- Fe2Si in P-3m1, Al substituting for Si, 1 in 12: hybrid DFT (HSE06) mean density of states in a window of roughly ±0.4 eV centred on E_F 0.369 states/eV per atom, spin polarization near the Fermi level -31.02 %, net μ_spin per cell 53.59 μB, largest single-site spin moment (m_max) 2.962 μB
- strontium niobium titanium oxide Sr₃NbTi₂O₉ in #164, Cl_O (next to 2 Ti), on 1 of 27 sublattice sites: DFT-PBEsol mean density of states in a window of roughly ±0.4 eV centred on E_F 0.209 states/eV per atom
- HfZrCr4 in F-43m, Mo substituting for Cr, 1 in 16: DFT-PBEsol mean density of states in a window of roughly ±0.4 eV centred on E_F 0.784 states/eV per atom
- barium rhodium boride BaRh₂B₂ in #139, Vac_B×, calculated in a cell of 25 atoms: hybrid DFT (HSE06) mean density of states in a window of roughly ±0.4 eV centred on E_F 0.304 states/eV per atom
- As1 Sc1 Te1 in #129: r2SCAN+SOC mean density of states in a window of roughly ±0.4 eV centred on E_F 0.301 states/eV per atom
- TaRuSi in Pnma, neutral Ta vacancy, 24-atom cell: DFT-PBEsol mean density of states in a window of roughly ±0.4 eV centred on E_F 0.638 states/eV per atom
- tantalum molybdenum carbide Ta₃MoC₂ in #156, N_C (next to 3 Mo and 3 Ta), on 1 of 8 sublattice sites: DFT-PBEsol mean density of states in a window of roughly ±0.4 eV centred on E_F 0.354 states/eV per atom
- intermetallic Mg₃Sc₃Rh₂ in #189, Lu_Sc, on 1 of 9 sublattice sites: BEEF-vdW mean density of states in a window of roughly ±0.4 eV centred on E_F 0.771 states/eV per atom
- Sn3CuO4, F substituting for O (next to 4 Sn) in a sheet, 1 in 16: DFT (LDA) mean density of states in a window of roughly ±0.4 eV centred on E_F 0.158 states/eV per atom
- intermetallic WPt₆Ni in #123, Vac_Pt× (next to 8 Pt and 4 W), calculated in a cell of 32 atoms: vdW-DF mean density of states in a window of roughly ±0.4 eV centred on E_F 1.084 states/eV per atom, spin polarization near the Fermi level -9.29 %, largest single-site spin moment (m_max) 0.263 μB
- NbSi7C8 in P-4m2: DFT (LDA) mean density of states in a window of roughly ±0.4 eV centred on E_F 0.264 states/eV per atom
- intermetallic LaNiAl in #14: DFT-PBEsol mean density of states in a window of roughly ±0.4 eV centred on E_F 0.631 states/eV per atom
- intermetallic ZrIrGa₂ in #63, Bᵢ×, calculated in a cell of 32 atoms: hybrid DFT (HSE06) mean density of states in a window of roughly ±0.4 eV centred on E_F 0.295 states/eV per atom
- lanthanum silver copper germanide La₂AgCu₄Ge₃ in #115: DFT (LDA) mean density of states in a window of roughly ±0.4 eV centred on E_F 0.419 states/eV per atom
- Sc2ZrPd3 in P4/mmm, neutral Zr vacancy, 24-atom cell: r2SCAN+D3(BJ) mean density of states in a window of roughly ±0.4 eV centred on E_F 0.718 states/eV per atom
- intermetallic Fe₇Co in #47: r2SCAN+rVV10 mean density of states in a window of roughly ±0.4 eV centred on E_F 0.605 states/eV per atom, spin polarization near the Fermi level -53.87 %, largest single-site spin moment (m_max) 2.896 μB